Calculated properties

| compound | symmetry | system | theory | remark | result |
|---|---|---|---|---|---|
| one In atom on free-standing monolayer 1T-HfSe2 with two Se vacancies, one in each face and as close as they can be | - | where it lands | r2SCAN+rVV10 | - | d_min(In–Se) 3.22 Å |
| abstraction BCl3(g) + GeH3(g) → BCl2(g) + GeH3Cl(g) | - | - | ωB97X-D3(BJ) | - | ΔS‡(298 K, 1 bar) relative to separated reactants on the doublet surface -140.1 J/(mol K); ZPVE term in the enthalpy barrier for the doublet channel with respect to infinitely separated reactants 6.4 kJ/mol |
| In-Ga-Zn oxide (amorphous, 2:1:3 metal atomic ratio) | - | Zn atom (bonded to 4 O at 1.92 to 2.18 Å), no defects, quench #4 | LAK on r2SCAN geometries | such values missed their lab check; a learned potential made the glass | ⁶⁷Zn C_Q -30.3 MHz |
| amorphous indium zinc oxide with an atomic In:Zn ratio of 2:1 | - | O atom (bonded to 2 In and 2 Zn; to 2 In and 1 Zn without the defect; 1.58 Å from the defect) at an O vacancy (charge +2; the missing O was bonded to 2 In and 1 Zn; nearest metals Zn at 1.5 Å, In at 2.1 Å, Zn at 2.7 Å, In at 2.9 Å and Zn at 3.1 Å) | HSE06 on r2SCAN geometries | such values missed their lab check; a learned potential made the glass; the sign means little, as η is near 1 | NQCC C_Q for ¹⁷O 4.15 MHz |
| aqueous cleavage of the Ge-Ge bond of GeH3-GeH3 (a cluster model of germanium) by NH2O⁻ | - | explicit solvation by 3 extra waters, 1 molar etchant, direct channel, not via an adduct | ωB97M-V/C-PCM//B3LYP-D4 | this method missed its lab check; ωB97M-V's barriers for Ge and SiGe are far above those from measured etch rates | activation free energy at 25 °C (largest rise from the reactants or any earlier minimum) 99.1 kJ/mol; base-10 logarithm of the per-bond Eyring rate in s⁻¹ at 25 °C and an etchant concentration of 1 mol L⁻¹ -4.6 |
| dissociation of adsorbed MoF5 into adsorbed MoF4 and F on C2H5-precovered Mo(110) (3.6 C2H5 per nm²) | - | lateral cell area: 1.12 nm² | harmonic transition-state theory on optB88-vdW//rev-vdW-DF2 | the same calculation in rev-vdW-DF2 missed its lab check on clean surfaces' barriers; it may split as it lands; may be too fast, as any rise to the separated fragments isn't counted | base-10 logarithm of the forward reaction rate constant in s⁻¹ at 200 °C 9.2; base-10 logarithm of the forward reaction rate constant in s⁻¹ at 300 °C 9.8; base-10 logarithm of the forward reaction rate constant in s⁻¹ at 400 °C 10.3 |
| zinc-blende CdTe | F-43m | P on Te's site next to a vacancy of Te, charge +1, atom: Cd with 1 P at 2.46 Å and 2 Te at 2.82 Å, 2.5 Å from the defect | r2SCAN ΔSCF | such values missed their lab check, which had only other elements | Cd 3d core-electron binding energy shift (ΔCEBE) relative to the pristine lattice 0.31 eV; initial-state contribution to the Cd 3d core-level shift relative to the perfect crystal 0.28 eV; final-state contribution to the Cd 3d core-level shift relative to the perfect crystal 0.03 eV |
| amorphous InGaZnO4 slab bearing 6.9 OH per square nanometer of surface | - | band of the bend of OH bonded to Ga (mixed with the bend of OH bonded to Ga and Hf; the lower in wavenumber of 2 such; one mode per cell) at the reacting site after the step O-HfCl3* + H2O → O-HfCl2(OH)* + HCl (earlier: HfCl4 binds at O-H and loses Cl as HCl), A_cell = 1.2 nm² | PBEsol | not checked against measurements; one small patch, and a learned potential made the glass; other bonds also changed, which the equation doesn't show; the product may have lower forms; rough, from few k-points | sum of the two in-plane components of the infrared intensity per cell 160 km/mol |
| amorphous In-Zn oxide (In:Zn = 1:2) | - | O atom (neighbours Zn at 1.96 Å (which has 4 O), Zn at 1.98 Å (4 O), Zn at 1.99 Å (4 O), In at 2.09 Å (5 O)), defect-free, quenched sample 4, 1 eV broadening, energy scale calibrated to ZnO's measured peak | r2SCAN with half a core hole | not checked against measurements; a learned potential made the glass | O K-edge XAS peak cross-section (1st of 3 peaks) 0.92 Mb; O K-edge XAS peak cross-section (peak 2 of 3) 1.13 Mb; peak absorption cross section σ_peak at the oxygen K edge (3rd peak out of 3) 1.08 Mb |
| decomposition of SiH3Cl* into SiH3* and Cl* over Si-terminated C54 TiSi2(111) with N(CH3)2 preadsorbed at 3.7 × 10¹⁴ cm⁻² | - | lateral cell area: 1.36 nm² | optB88-vdW//rev-vdW-DF2 | the same calculation in rev-vdW-DF2 missed its lab check on clean surfaces' barriers; an adsorbed state may be short-lived; it may split as it lands; the layer rearranges into a higher form than its reference, and a lower one may exist | reaction barrier measured from the adsorbed reactant 0.85 eV |
| transition state 1 of Si-N bond cleavage in Si(NHSiH3)(OH)2-NHSiH3, modelling silicon nitride, by HF with HCl in water | - | 3 further explicit waters, etchant at 1 mol/L, its parts already together, associative path; at this point: Si-F forms and 3 H transfers | ωB97M-V/SMD//B3LYP-D4 | - | bond order (Wiberg) of the Si–N linkage to the departing fragment 0.55; IAO net charge q(Si) of the central atom 1.85 e; intrinsic atomic orbital (IAO) charge of the departing nitrogen -0.95 e; Wiberg bond index of the forming Si–F bond 0.13 |
| rutile SnO2 | P42/mnm, #136 | Y(Sn) center, charge +1, spin 1, about C2v symmetry, nucleus: Sn with 6 O at 2.06 to 2.07 Å, 3.7 Å from the atom with the most spin, mean of 2 alike | r2SCAN on HSE06 geometries | - | atomic spin population (Voronoi partitioning) -0.001 electrons |
| reaction SiCH2CHCH2* → CH2CHCH2* + Si* on Ni/Si-terminated NiSi(010) (axes b < a < c) | - | - | r2SCAN+rVV10//rev-vdW-DF2 | not checked against measurements | energy change of the surface reaction, each species adsorbed on its own -0.19 eV |
| hydroxylated monoclinic HfO2(-111), with 2.3 terminal OH and 2.3 bridging OH per nm² | - | O atom (in C2CoNO3; bonded to C; one of 2 alike) of the adsorbed product of the step Co(CO)3(NO) → Co(CO)2(NO)* + CO, coverage 0.76 per nm² | HSE06 ΔSCF on r2SCAN+rVV10 geometries | not checked against measurements; the product may have lower forms; less sure, as electrons probably drifted into a level that the hole pulls down | O 1s binding energy shift relative to O bonded to C in gas-phase Co(CO)3(NO) -1.73 eV |
| Si on the Mo site at the coincidence interface between tetragonal MoSi2(110) and Ti-terminated TiN(111) | - | Γ = 1/0.71 nm⁻² (antisite atoms), 4:9 surface-cell registry, azimuthal rotation 0.1°, TiN strained 0.9% and 0.6% | RPBE | the same calculation in r2SCAN missed its lab check; an idealized interface, with no sites tried inside the TiN; the conductor would break within itself first | Rice–Wang change in the work of separation per antisite atom on the TiN fracture surface (negative if embrittling) -0.59 eV |
| sphalerite-type ZnS with Mg occupying 41.7% of the cation sublattice | - | 0 GPa, Zn28Mg20S48 quasirandom supercell, single configuration | r2SCAN | not checked against measurements | lattice parameter a 5.504 Å |